LAK + Landauer transport gives hcp Ru(0001) / N-terminated rocksalt TiN(111) (7 atomic planes) / hcp Ru(0001) (stack listed bottom to top, 9:7:9 surface unit cells, maximum strain 1.6%, twist between close-packed rows of successive crystals 19° then 19°) (remark: the same calculation in r2SCAN missed its lab check on sharp joins of pure metals; an idealized interface) a RA product of 2.12 fΩ m², an average reflection probability R of 78.4 % and an areal Landauer conductance of 0.3704 ×10¹⁵ S/m².
r2SCAN-D4//PBE0-D3(BJ) predicts that the gas-phase reaction [SnF4]2 → 2 SnF4 has a dissociation enthalpy at 298 K of 84.2 kJ mol⁻¹.